Computed values

Formula & Symmetry & Case & Functional & Result \\
\hline
Ba2TaSnO6 & P4/mmm & - & PBEsol & bulk modulus K 136 GPa \\
tetragonal ordered Sr$_{0.5}$Ca$_{0.5}$TiO$_{3}$ & I-42m & (100)-oriented surface, t$_{film}$ = 5.5 Å & r2SCAN & surface energy 1.00 J m-2 \\
orthorhombic ordered Ga$_{0.2}$Al$_{0.8}$As & Imm2 & - & PBE & hole effective mass (harmonic mean over directions) 0.210 m₀ \\
Fe$_{3}$Pt & - & film, in (111) orientation,, thickness of about 9 Å, with substitution of the outermost Fe by Ni & PBE & average nearest-neighbor distance 2.525 Å; geometric thickness (center to center of the outermost atoms) 6.397 Å; shortest interatomic distance between a substituted site and the remainder of the film 2.500 Å \\